Computed values

Calculations on a platinum interstitial in monoclinic YAl3N4 in Cm (alloy with ordered site occupancies) with DFT (r2SCAN) (remark: this charge state isn't settled) yield a distance between Pt and its nearest neighbor N in the +4 charge state of 2.19 Å, a distance between Pt and its nearest neighbor N in the +2 charge state of 1.87 Å, a distance between Pt and its nearest neighbor N in the +1 charge state of 1.91 Å, a distance between Pt and its nearest neighbor N in the 0 charge state of 1.97 Å, a distance between Pt and its nearest neighbor N in the -1 charge state of 2.35 Å and a distance between Pt and its nearest neighbor Al in the -3 charge state of 2.38 Å.